revPBE+D3(BJ) gives the (110) surface of rock-salt BaTe in Fm-3m (12.5 Å film) (remark: doubtful: it includes the strain energy of another functional's geometry) an E_surf of 0.7 J/m^2.